[r2SCAN+rVV10] ZrO(NO₃)₂ in No. 11: volume = 13.1 Å³ per atom
[HSE06 hybrid DFT] Lu₂AlCr₆N₉ in No. 148: net moment = 0.00 μB per atom
[r2SCAN meta-GGA] CaZrSe₃ in No. 10: volume = 28.1 Å³ per atom
[r2SCAN meta-GGA] SrAgAuGe in Imm2: density = 8.76 g/cm³, energy above competing phases = 25 meV/atom, cohesive energy = 3.53 eV/atom, states at Fermi level = 0.27 per eV per atom
[r2SCAN+rVV10] Be₄As₂Te in No. 137: density = 4.42 g/cm³, energy above competing phases = 33 meV/atom, cohesive energy = 3.69 eV/atom
[r2SCAN+U+rVV10] CuFe(CO₃)₂ in No. 2: largest atomic moment = 3.45 μB, magnetisation = 0.00 T, lead of parallel spins over the best other order = -5 meV per magnetic atom
[r2SCAN meta-GGA] Zr2TiMo5N3 in P4/mmm: net moment = 0.00 μB per atom
[r2SCAN meta-GGA] MnCo₂Ga₃ in No. 123: density = 8.52 g/cm³, energy above competing phases = 51 meV/atom, cohesive energy = 3.71 eV/atom, states at Fermi level = 0.45 per eV per atom
[r2SCAN meta-GGA] CoPd₅Pb₂Bi₂Se₄ in No. 1: shear modulus = 17 GPa, Young's modulus = 47 GPa
[r2SCAN meta-GGA] Sr2AlS3 in Pc: density = 2.99 g/cm³, energy above competing phases = 67 meV/atom, cohesive energy = 4.64 eV/atom
[r2SCAN+rVV10] GaSn2Sb in I-42m: density = 5.63 g/cm³, energy above competing phases = 24 meV/atom, cohesive energy = 3.27 eV/atom, states at Fermi level = 0.01 per eV per atom
[r2SCAN+U] CoF2 in Fm-3m: calculated least direct gap = 4.82 eV
[r2SCAN+U] Ho₃CrO₆ in No. 148: bulk modulus = 169 GPa
[r2SCAN meta-GGA] CuIrO₃ in No. 227: net moment = 0.40 μB per atom
[r2SCAN+rVV10] InNbF₈ in No. 18: density = 4.35 g/cm³, energy above competing phases = 4 meV/atom, cohesive energy = 4.80 eV/atom
[r2SCAN meta-GGA] (321)-oriented A15 Nb₃Al surface in No. 223: work function = 3.77 eV
[HSE06 hybrid DFT] Bi₂Mn₂O₇ in No. 227: calculated band gap = 1.93 eV
[r2SCAN meta-GGA] TiMo₄S₈ in No. 216: shear modulus = 44 GPa, Young's modulus = 113 GPa
[r2SCAN+U] La₂TbTiO₆ in No. 14: energy of formation = -3.69 eV per atom
[r2SCAN meta-GGA] BaFeTe3 in P1: volume = 36.2 Å³ per atom
[r2SCAN meta-GGA] MnFeGe2 in P4/mmm: volume = 14.2 Å³ per atom
[r2SCAN+U] Mo2ReO8 in C2/m: bulk modulus = 41 GPa
[r2SCAN meta-GGA] CrNb₂₁O₁₇ in No. 123: density = 7.34 g/cm³, cohesive energy = 6.66 eV/atom, states at Fermi level = 0.395 per eV per atom
[r2SCAN meta-GGA] Y₂Mn₃Ru₃Al₂B₂ in No. 8: net moment = 0.00 μB per atom